Computed values

Formula  Space group  Method  Calculated Eg^G₀W₀ [eV]
Cd(C6H4N5)2·2H2O  P21/c, #14  G0W0 from r2SCAN  5.65